Calculated properties

FeHf2Sb (No. 11) was studied in DFT-r2SCAN, where its first-neighbor distance r(Fe–Sb) equals 2.61 Å and its first-neighbor distance r(Hf–Fe) equals 2.62 Å. Within r2SCAN+U, Cd2MnO6Pu (No. 148) is found to have a first-neighbor distance r(Mn–O) of 1.93 Å, a first-neighbor distance r(Cd–O) of 2.19 Å and a first-neighbor distance r(Pu–O) of 2.21 Å. Fr2I6Zr (No. 225) was studied in r2SCAN+rVV10, where its first-neighbor distance r(Zr–I) equals 2.87 Å and its first-neighbor distance r(Fr–I) equals 4.13 Å. CaInSn2Te4 (No. 10) was studied in r2SCAN+rVV10, where its first-neighbor distance r(In–Te) equals 3.14 Å, its first-neighbor distance r(Ca–Te) equals 3.15 Å and its first-neighbor distance r(Sn–Te) equals 3.16 Å. Within DFT-r2SCAN, NP3Sc8Se3 (No. 166) is found to have a first-neighbor distance r(Sc–N) of 2.31 Å, a first-neighbor distance r(Sc–P) of 2.55 Å and a first-neighbor distance r(Sc–Se) of 2.74 Å. Within DFT-r2SCAN, F8HgNa2Sr (No. 10) is found to have a first-neighbor distance r(Hg–F) of 2.09 Å, a first-neighbor distance r(Na–F) of 2.33 Å and a first-neighbor distance r(Sr–F) of 2.42 Å. Within DFT-r2SCAN, dirhodium trioxide (No. 61) is found to have a first-neighbor distance r(Rh–O) of 2.01 Å. Within DFT-r2SCAN, Hf4N4Nb (No. 87) is found to have a first-neighbor distance r(Hf–N) of 2.21 Å and a first-neighbor distance r(Nb–N) of 2.26 Å. Within DFT-r2SCAN, AsCsO4Pb (No. 11) is found to have a first-neighbor distance r(As–O) of 1.68 Å, a first-neighbor distance r(Pb–O) of 2.32 Å and a first-neighbor distance r(Cs–O) of 3.06 Å. C12H9Cl2NO4 (No. 2) was studied in r2SCAN+rVV10, where its first-neighbor distance r(H–O) equals 0.99 Å, its first-neighbor distance r(H–N) equals 1.05 Å, its first-neighbor distance r(C–H) equals 1.08 Å, its first-neighbor distance r(C–O) equals 1.22 Å, its first-neighbor distance r(C–N) equals 1.34 Å and its C–C nearest-neighbor distance equals 1.36 Å. C18La11Mn3 (No. 148) was studied in DFT-r2SCAN, where its C–C nearest-neighbor distance equals 1.34 Å, its first-neighbor distance r(Mn–C) equals 1.78 Å and its first-neighbor distance r(La–C) equals 2.61 Å. NaCl-type neptunium monosulfide was studied in DFT-r2SCAN, where its first-neighbor distance r(Np–S) equals 2.83 Å. Cs2O12Pu3Sr (No. 166) was studied in DFT-r2SCAN, where its first-neighbor distance r(Pu–O) equals 1.84 Å, its first-neighbor distance r(Sr–O) equals 2.60 Å and its first-neighbor distance r(Cs–O) equals 3.09 Å. CrFeNi2 (P4/mmm) was studied in DFT-r2SCAN, where its first-neighbor distance r(Cr–Ni) equals 2.52 Å and its first-neighbor distance r(Fe–Ni) equals 2.52 Å. CoMn2 (No. 74) was studied in DFT-r2SCAN, where its Co–Co nearest-neighbor distance equals 2.47 Å, its first-neighbor distance r(Mn–Co) equals 2.50 Å and its Mn–Mn nearest-neighbor distance equals 2.53 Å. Within DFT-r2SCAN, IrNiY6 (No. 26) is found to have a first-neighbor distance r(Y–Ir) of 2.72 Å and a first-neighbor distance r(Y–Ni) of 2.74 Å. Within DFT-r2SCAN, KBiIF3 (C2/m) is found to have a first-neighbor distance r(Bi–F) of 2.09 Å, a first-neighbor distance r(K–F) of 2.65 Å and a first-neighbor distance r(I–F) of 3.50 Å. I8In2Sr (No. 12) was studied in r2SCAN+rVV10, where its first-neighbor distance r(In–I) equals 2.69 Å and its first-neighbor distance r(Sr–I) equals 3.27 Å. Ca2Cu2Ga (No. 71) was studied in DFT-r2SCAN, where its first-neighbor distance r(Cu–Ga) equals 2.53 Å and its first-neighbor distance r(Ca–Cu) equals 3.06 Å. Within DFT-r2SCAN, Yb2Cu(SO4)2(TeO3)2 (P-1) is found to have a first-neighbor distance r(S–O) of 1.46 Å, a first-neighbor distance r(Te–O) of 1.88 Å, a first-neighbor distance r(Cu–O) of 1.95 Å and a first-neighbor distance r(Yb–O) of 2.23 Å. F6PdZr (No. 163) was studied in DFT-r2SCAN, where its first-neighbor distance r(Zr–F) equals 2.02 Å and its first-neighbor distance r(Pd–F) equals 2.17 Å. Ag2Br8OsRb (No. 2) was studied in r2SCAN+rVV10, where its first-neighbor distance r(Os–Br) equals 2.45 Å, its first-neighbor distance r(Ag–Br) equals 2.66 Å and its first-neighbor distance r(Rb–Br) equals 3.39 Å. Within DFT-r2SCAN, Ca4F14Zn3 (No. 189) is found to have a first-neighbor distance r(Zn–F) of 1.94 Å and a first-neighbor distance r(Ca–F) of 2.33 Å. Within r2SCAN+rVV10, H6O16S4Yb (No. 2) is found to have a first-neighbor distance r(H–O) of 1.00 Å, a first-neighbor distance r(S–O) of 1.44 Å and a first-neighbor distance r(Yb–O) of 2.33 Å.